DFT results

formula; symmetry; system; theory; remark; result
CrAsO4; I-4; -; PBE; -; lowest ω_opt(Γ) (< 0 if imaginary) -459.9 cm⁻¹
tetragonal NaNbO3; P4/mbm; -1% biaxial strain in the (110) plane; PBEsol; -; conduction-band effective mass 0.39 m0
BiSbS3; -; two-dimensional (2D) nanosheet, +0.8% biaxial strain in its plane; LDA; without LO-TO splitting; maximum zone-center phonon frequency (no LO-TO splitting) 276 cm⁻¹
Na7AgB4O10; P1; -; PBE; -; "mass per unit volume 2.965 g cm⁻³; average nearest-neighbour interatomic distance 1.736 angstrom; cell length a 6.477 angstrom; b 6.615 angstrom; lattice parameter c 6.828 angstrom; mean distance d_avg of the 4 nearest atoms from the Ag site 2.485 angstrom"